Computed values

[r2SCAN] Ag1 La1 Zn11 (space group C2/m): unscreened Drude ħω_p = 5.31 eV, lowest of the three principal unscreened plasma energies = 4.41 eV, lowest plasmon energy = 12.04 eV, localized surface plasmon resonance quality factor −ε1/ε2 at 633 nm = 0.39, αs (opaque sample) = 29 %, daylight transmittance of a 10 nm film = 13 %
[r2SCAN] C1 Co1 In1 Ni2 (space group P4/mmm): unscreened Drude ħω_p = 3.45 eV, lowest plasmon energy = 15.29 eV, αs (opaque sample) = 53 %, daylight transmittance of a 10 nm film = 35 %, spectral extent of optical hyperbolicity = 0.00 eV, average interband dielectric loss factor ε″ over the 800–2500 nm band = 23
[r2SCAN] Ag3 Ga4 (space group P-1): unscreened Drude ħω_p = 6.70 eV, lowest of the three principal unscreened plasma energies = 5.90 eV, lowest plasmon energy = 11.83 eV, localized surface plasmon resonance quality factor −ε1/ε2 at 633 nm = 0.86, αs (opaque sample) = 23 %, daylight transmittance of a 10 nm film = 15 %
[r2SCAN] TaPd8Al2 (space group C2/m): unscreened Drude ħω_p = 3.56 eV, lowest of the three principal unscreened plasma energies = 3.08 eV, αs (opaque sample) = 40 %, daylight transmittance of a 10 nm film = 17 %, spectral extent of optical hyperbolicity = 0.00 eV, average interband dielectric loss factor ε″ over the 800–2500 nm band = 39
[r2SCAN] Ge4 Ir1 Pt3 (space group Pm): unscreened Drude ħω_p = 3.50 eV, lowest of the three principal unscreened plasma energies = 2.93 eV, lowest plasmon energy = 19.28 eV, αs (opaque sample) = 50 %, daylight transmittance of a 10 nm film = 22 %, spectral extent of optical hyperbolicity = 0.00 eV
[r2SCAN] ScSnH (space group P-6m2): unscreened Drude ħω_p = 5.62 eV, lowest of the three principal unscreened plasma energies = 2.61 eV, lowest plasmon energy = 15.22 eV, interband threshold energy Eib = 0.73 eV, αs (opaque sample) = 45 %, daylight transmittance of a 10 nm film = 24 %
[r2SCAN] CaMgIn3 (space group I-4m2): unscreened Drude ħω_p = 4.43 eV, lowest of the three principal unscreened plasma energies = 3.28 eV, lowest plasmon energy = 11.24 eV, αs (opaque sample) = 40 %, daylight transmittance of a 10 nm film = 16 %, spectral extent of optical hyperbolicity = 0.32 eV
[r2SCAN] La6Ga5Al (space group Immm): unscreened Drude ħω_p = 3.42 eV, lowest of the three principal unscreened plasma energies = 3.27 eV, lowest plasmon energy = 12.44 eV, localized surface plasmon resonance quality factor −ε1/ε2 at 633 nm = 0.12, αs (opaque sample) = 37 %, daylight transmittance of a 10 nm film = 17 %
[r2SCAN] Au2 Ba1 Zn9 (space group I41/amd): unscreened Drude ħω_p = 3.64 eV, lowest of the three principal unscreened plasma energies = 2.78 eV, lowest plasmon energy = 10.95 eV, localized surface plasmon resonance quality factor −ε1/ε2 at 633 nm = 0.37, αs (opaque sample) = 32 %, daylight transmittance of a 10 nm film = 16 %
[r2SCAN] Rh4 Y1 Zr3 (space group R-3m): unscreened Drude ħω_p = 3.64 eV, lowest of the three principal unscreened plasma energies = 3.20 eV, lowest plasmon energy = 11.88 eV, αs (opaque sample) = 43 %, daylight transmittance of a 10 nm film = 28 %, spectral extent of optical hyperbolicity = 0.00 eV
[r2SCAN] Eu2 O7 Pt2 (space group Fd-3m): unscreened Drude ħω_p = 0.65 eV, αs (opaque sample) = 77 %, daylight transmittance of a 10 nm film = 80 %, average interband dielectric loss factor ε″ over the 800–2500 nm band = 1.4
[r2SCAN] Mg4 Zn3 (space group R-3): unscreened Drude ħω_p = 7.12 eV, lowest of the three principal unscreened plasma energies = 7.05 eV, lowest plasmon energy = 11.57 eV, localized surface plasmon resonance quality factor −ε1/ε2 at 633 nm = 1.3, αs (opaque sample) = 14 %, daylight transmittance of a 10 nm film = 16 %
[r2SCAN] Ga1 Nb14 Rh1 (space group Cmmm): unscreened Drude ħω_p = 4.58 eV, lowest of the three principal unscreened plasma energies = 3.77 eV, lowest plasmon energy = 11.75 eV, localized surface plasmon resonance quality factor −ε1/ε2 at 633 nm = 0.37, αs (opaque sample) = 31 %, daylight transmittance of a 10 nm film = 18 %
[r2SCAN] Au3 Ge4 Ir1 Sr2 (space group P-4m2): unscreened Drude ħω_p = 4.86 eV, lowest of the three principal unscreened plasma energies = 2.90 eV, lowest plasmon energy = 13.49 eV, localized surface plasmon resonance quality factor −ε1/ε2 at 633 nm = 0.62, αs (opaque sample) = 38 %, daylight transmittance of a 10 nm film = 41 %
[r2SCAN] Au2 Pd5 Ta1 (space group I4/mmm): unscreened Drude ħω_p = 3.85 eV, lowest of the three principal unscreened plasma energies = 3.67 eV, localized surface plasmon resonance quality factor −ε1/ε2 at 633 nm = 0.05, αs (opaque sample) = 39 %, daylight transmittance of a 10 nm film = 13 %, spectral extent of optical hyperbolicity = 0.00 eV
[r2SCAN] Ag4 Si1 (space group P-421c): unscreened Drude ħω_p = 1.62 eV, localized surface plasmon resonance quality factor −ε1/ε2 at 633 nm = 0.01, αs (opaque sample) = 41 %, daylight transmittance of a 10 nm film = 13 %, spectral extent of optical hyperbolicity = 0.00 eV, average interband dielectric loss factor ε″ over the 800–2500 nm band = 24
[r2SCAN] Y2RuAlC (space group P4/mmm): unscreened Drude ħω_p = 4.02 eV, lowest of the three principal unscreened plasma energies = 3.69 eV, lowest plasmon energy = 15.38 eV, αs (opaque sample) = 46 %, daylight transmittance of a 10 nm film = 25 %, spectral extent of optical hyperbolicity = 0.00 eV
[r2SCAN] Ba3 Mg4 Y1 (space group P4/mmm): unscreened Drude ħω_p = 3.11 eV, lowest of the three principal unscreened plasma energies = 2.33 eV, lowest plasmon energy = 8.79 eV, localized surface plasmon resonance quality factor −ε1/ε2 at 633 nm = 0.15, αs (opaque sample) = 42 %, daylight transmittance of a 10 nm film = 37 %
[r2SCAN] Y2ScCu (space group Pnma): unscreened Drude ħω_p = 1.20 eV, lowest of the three principal unscreened plasma energies = 1.06 eV, lowest plasmon energy = 12.25 eV, localized surface plasmon resonance quality factor −ε1/ε2 at 633 nm = 0.10, αs (opaque sample) = 43 %, daylight transmittance of a 10 nm film = 26 %
[r2SCAN] MgHfZn6 (space group Amm2): unscreened Drude ħω_p = 4.86 eV, lowest of the three principal unscreened plasma energies = 4.41 eV, lowest plasmon energy = 13.33 eV, localized surface plasmon resonance quality factor −ε1/ε2 at 633 nm = 0.08, αs (opaque sample) = 36 %, daylight transmittance of a 10 nm film = 17 %
[r2SCAN] Ni1 Sc1 Zn11 (space group C2/m): unscreened Drude ħω_p = 5.09 eV, lowest of the three principal unscreened plasma energies = 4.85 eV, lowest plasmon energy = 12.69 eV, localized surface plasmon resonance quality factor −ε1/ε2 at 633 nm = 0.06, αs (opaque sample) = 34 %, daylight transmittance of a 10 nm film = 20 %
[r2SCAN] Au11 Ca1 Cu1 (space group C2/m): unscreened Drude ħω_p = 5.46 eV, lowest of the three principal unscreened plasma energies = 4.86 eV, localized surface plasmon resonance quality factor −ε1/ε2 at 633 nm = 1.1, αs (opaque sample) = 29 %, daylight transmittance of a 10 nm film = 40 %, spectral extent of optical hyperbolicity = 0.00 eV
[r2SCAN] Bi2 Pd3 S2 (space group C2/m): unscreened Drude ħω_p = 3.59 eV, lowest of the three principal unscreened plasma energies = 2.83 eV, lowest plasmon energy = 18.37 eV, αs (opaque sample) = 46 %, daylight transmittance of a 10 nm film = 27 %, spectral extent of optical hyperbolicity = 0.00 eV
[r2SCAN] As2 Mo1 S1 (space group C2/m): unscreened Drude ħω_p = 3.21 eV, lowest of the three principal unscreened plasma energies = 0.79 eV, lowest plasmon energy = 8.18 eV, interband threshold energy Eib = 0.33 eV, αs (opaque sample) = 55 %, daylight transmittance of a 10 nm film = 33 %
[r2SCAN] Ba1 Ca2 Pd1 Y1 (space group P4/mmm): unscreened Drude ħω_p = 2.27 eV, lowest of the three principal unscreened plasma energies = 1.97 eV, lowest plasmon energy = 7.74 eV, localized surface plasmon resonance quality factor −ε1/ε2 at 633 nm = 0.40, αs (opaque sample) = 42 %, daylight transmittance of a 10 nm film = 39 %
[r2SCAN] Cr4 Mo1 W5 (space group P4/mmm): unscreened Drude ħω_p = 4.93 eV, lowest of the three principal unscreened plasma energies = 4.25 eV, αs (opaque sample) = 37 %, daylight transmittance of a 10 nm film = 14 %, spectral extent of optical hyperbolicity = 0.00 eV, average interband dielectric loss factor ε″ over the 800–2500 nm band = 56
[r2SCAN] Co3 Ga1 Ta2 (space group P63/mmc): unscreened Drude ħω_p = 2.94 eV, lowest of the three principal unscreened plasma energies = 2.41 eV, lowest plasmon energy = 19.45 eV, localized surface plasmon resonance quality factor −ε1/ε2 at 633 nm = 0.02, αs (opaque sample) = 40 %, daylight transmittance of a 10 nm film = 20 %
[r2SCAN] Sr2Pd3PtZn4 (space group P-4m2): unscreened Drude ħω_p = 3.56 eV, lowest of the three principal unscreened plasma energies = 2.16 eV, lowest plasmon energy = 10.52 eV, localized surface plasmon resonance quality factor −ε1/ε2 at 633 nm = 0.87, αs (opaque sample) = 33 %, daylight transmittance of a 10 nm film = 35 %
[r2SCAN] N4 O2 Zr9 (space group P-3c1): unscreened Drude ħω_p = 2.72 eV, lowest of the three principal unscreened plasma energies = 2.51 eV, lowest plasmon energy = 13.90 eV, αs (opaque sample) = 49 %, daylight transmittance of a 10 nm film = 33 %, spectral extent of optical hyperbolicity = 0.00 eV
[r2SCAN] Pt9CuIn2 (space group P4/mmm): unscreened Drude ħω_p = 4.77 eV, lowest of the three principal unscreened plasma energies = 4.18 eV, lowest plasmon energy = 23.32 eV, localized surface plasmon resonance quality factor −ε1/ε2 at 633 nm = 0.35, αs (opaque sample) = 33 %, daylight transmittance of a 10 nm film = 17 %
[r2SCAN] Cu3 Ge4 In1 Sr2 (space group P-4m2): unscreened Drude ħω_p = 4.32 eV, lowest of the three principal unscreened plasma energies = 2.75 eV, lowest plasmon energy = 13.46 eV, αs (opaque sample) = 45 %, daylight transmittance of a 10 nm film = 30 %, spectral extent of optical hyperbolicity = 0.00 eV
[r²SCAN+rVV10] Au2 Ba1 Bi1 Sb1 (space group P4/nmm): unscreened Drude ħω_p = 4.24 eV, lowest of the three principal unscreened plasma energies = 2.42 eV, lowest plasmon energy = 11.03 eV, αs (opaque sample) = 47 %, daylight transmittance of a 10 nm film = 26 %, spectral extent of optical hyperbolicity = 0.00 eV